Crystal, Symmetry, Theory, Energy separation ΔE to the next valence band [eV]
Li6SeO6, "R-3, #148", DFT (r2SCAN), 0.01
C10H16Br2N2O2S, "P-1, #2", r²SCAN+rVV10, 0.00
garnet-type Ca3Sc2Ge3O12, -, DFT (r2SCAN), 0.00
Ag3Cl2F, Cmc21, DFT (r2SCAN), 0.00
Sr4PbTe5, I4/mmm, r²SCAN+rVV10, 0.46
Tm2Te4SO14, "P-1, #2", DFT (r2SCAN), 0.01
RbScGeS4, "P21/m, #11", r²SCAN+rVV10, 0.37
Sr2LaGa11O20, "Cm, #8", DFT (r2SCAN), 0.03
AgSbSe2, "C2/c, #15", r²SCAN+rVV10, 0.13
Ra2PBr, "R-3m, #166", r²SCAN+rVV10, 0.00
CeMgPa2O8, "I-4m2, #119", DFT (r2SCAN), 0.12
CuInTe2, "I-42d, #122", r²SCAN+rVV10, 0.00